DFT results

LDA predicts that the (010) face of Li₃AlGa₂O₆ in Cm, No. 8 (9.2 Å thin film) has an ionization energy of 6.27 eV. r2SCAN gives the (0001) face of Ta₄Nb₃ in R-3m, No. 166 (6.6 Å thin film) a calculated band gap of 0.00 eV. LDA gives a Pb-for-Pd substitution (site 3 of 4) in Pd₂BiO₄ in P-1, No. 2 (sublattice concentration 1/8) a density of states within about 0.4 eV of the Fermi level of 0.200 states/eV per atom. r2SCAN gives BeCd₂O₃ in Cmc2₁, No. 36 a calculated band gap of 1.19 eV. PBEsol gives a Fe-for-Si substitution in orthorhombic barium orthosilicate in Pnma, No. 62 (sublattice concentration 1/4) a net spin moment of the cell of 4 μB and a largest spin moment on one atom of 2.687 μB. PBEsol predicts that the (010) face of Ag₅Te₂Se in C2/c, No. 15 (13.4 Å thin film) has a surface energy of 0.28 J/m². r2SCAN predicts that HfNb₂B₄ in Immm, No. 71 has a volume of 10.8 Å³ per atom. LDA gives Ag₄CuAl₃ in P2/m, No. 10 a density of states within about 0.2 eV of the Fermi level of 0.250 states/eV per atom. r2SCAN gives the (010) surface of GeO2 in Pna21 (7.2 Å film) an ionization energy of 8.16 eV. mBEEF predicts that the (11-20) surface of CaCuAs in P-6m2 (4.1 Å film) has an ionization energy of 3.56 eV. PBEsol gives the (100) face of Ti₃CN₂ in P4/nmm, No. 129 (6.0 Å thin film) a calculated band gap of 0.00 eV. optB86b-vdW gives Ag7Au2 in C2/m a density of states within about 0.4 eV of the Fermi level of 0.265 states/eV per atom. r2SCAN+rVV10 gives Ta₄Ir₅Zn in P4/mmm, No. 123 a density of states within about 0.2 eV of the Fermi level of 0.698 states/eV per atom. optB88-vdW gives the (100) face of NbWGe₂Si₂ in C2/m, No. 12 (8.1 Å thin film) a density of states within about 0.2 eV of the Fermi level of 0.558 states/eV per atom. LDA predicts that the (11-20) face of Ge₃Si₂C in P3m1, No. 156 (9.2 Å thin film) (remark: doubtful: it includes the strain energy of another functional's geometry) has a surface energy of 0.63 J/m². r2SCAN+rVV10 predicts that a Sn-for-In substitution (site 2 of 2) in Y₉In₃N₂ in P-3m1, No. 164 (sublattice concentration 1/6) has a substitution energy of -0.32 eV.